r2SCAN meta-GGA predicts that CdIn (I41md) has a net magnetic moment of 0.00 μB/atom.
r2SCAN meta-GGA gives Tl2O (R-3m) a net magnetic moment of 0.00 μB/atom.
r2SCAN meta-GGA predicts that Hf$_{3}$S$_{4}$ (Amm2, orthorhombic) has a net magnetic moment of 0.00 μB/atom.
r2SCAN meta-GGA gives Bi$_{15}$YO$_{24}$ (Pm, monoclinic) a net magnetic moment of 0.00 μB/atom.
r2SCAN meta-GGA gives Pd$_{2}$Ra$_{3}$S (Cmmm, orthorhombic) a net magnetic moment of 0.00 μB/atom.
r2SCAN meta-GGA gives In$_{2}$AgNaS$_{4}$ (Imma, orthorhombic) a net magnetic moment of 0.00 μB/atom.
r2SCAN meta-GGA predicts that Zn$_{2}$Au$_{4}$Ca (I4/mmm, tetragonal) has a net magnetic moment of 0.00 μB/atom.
r2SCAN meta-GGA predicts that PdCoNiAgO$_{4}$ (P2/m, monoclinic) has a net magnetic moment of 0.00 μB/atom.
r2SCAN meta-GGA gives CsCl$_{2}$F (R3m, rhombohedral) a net magnetic moment of 0.00 μB/atom.
r2SCAN meta-GGA predicts that Au$_{4}$Pd$_{3}$Bi$_{2}$Te$_{6}$ (P$\bar{3}$m1, trigonal) has a net magnetic moment of 0.00 μB/atom.
r2SCAN meta-GGA predicts that LuV(BO3)2 (R-3) (remark: the magnetic order is undecided) has a net magnetic moment of 0.20 μB/atom.
r2SCAN+rVV10 gives vanadyl arsenate (P4/n, tetragonal) a net magnetic moment of 0.00 μB/atom.
r2SCAN meta-GGA predicts that MoScC$_{2}$ (R$\bar{3}$m, rhombohedral) has a net magnetic moment of 0.00 μB/atom.
HSE06 hybrid DFT predicts that potassium trifluoroargentate(II) (Pnma, orthorhombic) has a net magnetic moment of 0.00 μB/atom.
r2SCAN meta-GGA gives BaRa (Cmcm, orthorhombic) a net magnetic moment of 0.00 μB/atom.
r2SCAN+rVV10 predicts that antimonyl chloride (R$\bar{3}$, rhombohedral) has a net magnetic moment of 0.00 μB/atom.
r2SCAN meta-GGA predicts that BeZn$_{3}$S$_{4}$ (P$\bar{4}$3m, cubic) has a net magnetic moment of 0.00 μB/atom.
r2SCAN+rVV10 gives Zn$_{2}$Ir (Cmmm, orthorhombic) a net magnetic moment of 0.00 μB/atom.
r2SCAN meta-GGA gives Sb$_{4}$Si$_{3}$O$_{12}$ (C2, monoclinic) a net magnetic moment of 0.00 μB/atom.
DFT (PBEsol) predicts that Zr$_{2}$Sc (P6/mmm, hexagonal) has a net magnetic moment of 0.00 μB/atom.
r2SCAN+rVV10 predicts that InNaAs$_{2}$ (P$\bar{4}$2$_{1}$m, tetragonal) has a net magnetic moment of 0.00 μB/atom.
r2SCAN meta-GGA predicts that Sc$_{6}$MgO$_{3}$N$_{4}$ (R3, rhombohedral) has a net magnetic moment of 0.00 μB/atom.
r2SCAN+rVV10 gives InBiN$_{2}$ (Pnma, orthorhombic) a net magnetic moment of 0.00 μB/atom.
r2SCAN meta-GGA predicts that IrBiK$_{2}$O$_{6}$ (Fm$\bar{3}$m, cubic) has a net magnetic moment of 0.20 μB/atom.
r2SCAN meta-GGA predicts that Na2Cd3Si3O10 (C2/c) has a net magnetic moment of 0.00 μB/atom.
r2SCAN meta-GGA predicts that La3BiPd4O10 (Pm) has a net magnetic moment of 0.00 μB/atom.
r2SCAN meta-GGA gives Sn$_{2}$Ba$_{6}$NH (Fm$\bar{3}$m, cubic) a net magnetic moment of 0.00 μB/atom.
r2SCAN+U gives WIrO$_{6}$ (R$\bar{3}$, rhombohedral) a net magnetic moment of 0.00 μB/atom.
optB86b-vdW gives AuTlS$_{2}$ (I$\bar{4}$2d, tetragonal) a net magnetic moment of 0.00 μB/atom.
r2SCAN meta-GGA predicts that Pb$_{5}$Te$_{4}$I (I4/m, tetragonal) has a net magnetic moment of 0.00 μB/atom.
r2SCAN+U predicts that VLi$_{2}$O$_{3}$ (Cc, monoclinic) has a net magnetic moment of 0.17 μB/atom.
r2SCAN meta-GGA predicts that AlGaOs$_{3}$Si$_{3}$ (P$\bar{1}$, triclinic) has a net magnetic moment of 0.00 μB/atom.